{"formula": "Fe2P (diiron phosphide)", "sg": "P4/nmm, No. 129", "case": "manganese substitutional on iron (13-fold site), 25% Mn doping", "xc": "DFT (PBE)", "unit cell dimension a [Å]": 3.493, "length of lattice vector c [Å]": 5.771, "mean nearest-neighbor distance dNN of the dopant site [Å]": 2.312, "volume change per atom [%]": 2.777}
{"formula": "TaNbAsP", "sg": "Imm2, No. 44", "xc": "DFT (PBE)", "unit cell dimension a [Å]": 3.374, "b-axis length [Å]": 3.433, "length of lattice vector c [Å]": 11.59, "mass density [g/cc]": 9.397, "mean distance to the closest neighbouring atom [Å]": 2.563, "separation of the closest pair of atoms [Å]": 2.535}
{"formula": "TiVP4O14", "sg": "P1, No. 1", "xc": "DFT (PBE)", "unit cell dimension a [Å]": 4.890, "b-axis length [Å]": 6.956, "length of lattice vector c [Å]": 8.130}
{"formula": "NbCrN", "sg": "P4/nmm, No. 129", "case": "titanium substitutional on chromium, substituted fraction x = 1/8", "xc": "DFT (PBE)", "unit cell dimension a [Å]": 3.038, "length of lattice vector c [Å]": 7.400, "mean nearest-neighbor distance dNN of the dopant site [Å]": 2.125, "volume change per atom [%]": 1.349}